{"compound": "CaPt3B2", "space_group": "P6/mmm, No. 191", "method": "r2SCAN", "calculated band-gap energy [eV]": 0.00}